Formula; System; Method; Remark; Result
C on Ga's site with added H near the interface of Si3N4 on the polar faces of GaN; 3.7 Å deep in GaN, interface 1, Ga-face (0001) GaN/Si3N4; DFT (r2SCAN); "one site in one model; not checked against measurements"; "energy required to remove the H atom to a free neutral atom at fixed defect charge 0 3.76 eV; binding energy relative to an isolated H atom with the Fermi level at the conduction band minimum of GaN (positive = bound) 3.76 eV"
amorphous In-Ga mixed oxide with a molar In-to-Ga ratio of 1:1; "Ga atom (bonded to 4 O; 2.56 Å from the defect) at interstitial H (charge -1; as a hydroxyl; nearest metals Ga at 2.3 Å, Ga at 2.6 Å, In at 2.6 Å, Ga at 2.7 Å and In at 2.7 Å)"; LAK on r2SCAN geometries; "such values missed their lab check; a learned potential made the glass; metals trap two of the electrons, and in HSE06 such forms are almost never as stable as charge +1; includes a lasting rearrangement of the glass"; ⁷¹Ga quadrupolar coupling constant C_Q -15.2 MHz